Simulation summary

Within PBEsol, with HSE06's band energies, wurtzite beryllium telluride (P6₃mc, no. 186) is found to have a μ(m*_DOS/m0)^(3/2) for holes of 180 cm²/Vs and a hole mobility perpendicular to the c axis in a tetragonal, trigonal or hexagonal crystal of 950 cm²/Vs.